ωB97X-D3(BJ) predicts that an intermediate of the gas-phase ligand exchange Ta((CH3)3CN)(N(CH3)2)3 + SiH2Cl2 → TaH((CH3)3CN)(N(CH3)2)2 + SiHCl2N(CH3)2 (singlet, not on the pathway, new bonds present alongside those to be cleaved) has a Ta-N internuclear distance for the bond broken in going from reactants to products of 2.36 Å, a Ta-N Mayer bond order (bond broken by the reaction) of 0.31, a Si-H internuclear distance for the bond broken in going from reactants to products of 1.68 Å, a Si-H Mayer bond order (bond broken by the reaction) of 0.53, a r_Ta–H (bond formed during the reaction) of 1.94 Å and a Mayer bond order of the Ta–H bond formed in the reaction of 0.42.
ωB97X-D3(BJ) predicts that the gas-phase protolysis Ta(NH2)I4 + NH3 → Ta(NH2)2I3 + HI has a newly formed Ta–N bond distance in product 1 of 1.97 Å, a Mayer bond order between the newly bonded Ta and N atoms in the first product of 1.28, a charge on Ta in the first product from Hirshfeld population analysis of 0.54 e, a distance between the newly bonded H and I atoms in the second product of 1.61 Å and a Mayer bond index for the H-I bond formed in the second product of 0.99.